{"formula": "monoclinic HfO2", "sg": "P21/c", "case": "Lu on Hf's site next to Mg on Hf's site", "xc": "PBE0", "Eb for (Lu_Hf-Mg_Hf)′′′ formed from Lu_Hf′ + Mg_Hf′′ (positive if bound) [eV]": -0.32}